First-principles data

* Mg2CdAsCl3 [P4/mmm]: PET-OMAD-S (machine-learned potential) bulk modulus K 54 GPa